Calculated properties

Compound, Symmetry, Case, measured, Method, Remark, Result
TiVSi2, "Pmmm, #47", in the ZrTiSi2 lattice, -, LDA, -, electronic DOS in a window of about ±0.2 eV centered on the Fermi energy 0.889 states/eV per atom
SnCdS2, "P4/nmm, #129", -, -, rSCAN, -, electronic DOS in a window of about ±0.2 eV centered on the Fermi energy 0.195 states/eV per atom
B2 FeCo, -, -, ordered moment = 2.9 μB (for Fe), BLYP, -, electronic DOS in a window of about ±0.2 eV centered on the Fermi energy 0.794 states/eV per atom; mean Fermi velocity ⟨v_F⟩ 3.703 10⁵ m/s; spin polarisation near the Fermi level -61.93 %; largest atomic spin magnetic moment 2.806 Bohr magnetons
In2TeSe, "P4/mmm, #123", pressure: 6 GPa, -, rev-vdW-DF2, "doubtful: the k-mesh, or the interpolation on it, may be too coarse", electronic DOS in a window of about ±0.2 eV centered on the Fermi energy 0.491 states/eV per atom; mean Fermi velocity ⟨v_F⟩ 6.953 10⁵ m/s
AgFeMnGe, "F-43m, #216", -, -, GGA-PBE, -, electronic DOS in a window of about ±0.2 eV centered on the Fermi energy 0.469 states/eV per atom; mean Fermi velocity ⟨v_F⟩ 5.188 10⁵ m/s; spin polarisation near the Fermi level 8.85 %; largest atomic spin magnetic moment 3.534 Bohr magnetons
Al2RuNb, "I-4m2, #119", -, -, r²SCAN, -, electronic DOS in a window of about ±0.2 eV centered on the Fermi energy 0.478 states/eV per atom; mean Fermi velocity ⟨v_F⟩ 4.141 10⁵ m/s
AlSb, "Cmcm, #63", "+3% [010] uniaxial strain, lateral dimensions fixed", -, GGA-PBEsol, -, electronic DOS in a window of about ±0.2 eV centered on the Fermi energy 0.380 states/eV per atom; uniaxial stress (tension positive) 1.749 GPa
CuPt-ordered Ga2SbAs, "R3m, #160", -, -, PBE+D3(BJ)+SOC, -, electronic DOS in a window of about ±0.2 eV centered on the Fermi energy 0.049 states/eV per atom